hybrid DFT (HSE06) predicts that TiPdSi2 (Pmn21) has a density of states within about 0.2 eV of the Fermi level of 0.304 states/eV per atom. WC predicts that YPt2Al (P6_3/mmc, No. 194) has a density of states within about 0.2 eV of the Fermi level of 0.503 states/eV per atom. DFT-LDA gives Zr6WPt (I4/mmm, No. 139) a density of states within about 0.2 eV of the Fermi level of 1.161 states/eV per atom. hybrid DFT (HSE06) predicts that LaScPt2Ge2 (P-3m1, No. 164) has a density of states within about 0.2 eV of the Fermi level of 0.254 states/eV per atom, a shear modulus (Hill average) of 57.82 GPa, a Young's modulus (Hill average) of 150.0 GPa, an elastic constant C11 of 247.9 GPa, an elastic constant C12 of 121.3 GPa and an elastic constant C13 of 59.44 GPa.